DFT results

[PBEsol ΔSCF on r2SCAN+rVV10 geometries] p(2×2)-O/Ir(111) (0.25 ML, fcc hollow), surface Ir atom (bonded to 9 Ir, and to C of the adsorbate; 1.1 Å below the adsorbate-free surface's top heavy atom) beside intact adsorbed CF, 0.98 nm⁻² coverage (remark: its lab check passed, but had no case like this; at best metastable, as a reacted form is lower; a bond of the surface opens): binding energy Eb of the iridium 4f7/2 level with respect to the Fermi energy after calibration to one experimental line = 60.59 eV, Ir 4f7/2 core-level shift with respect to the substrate line = -0.21 eV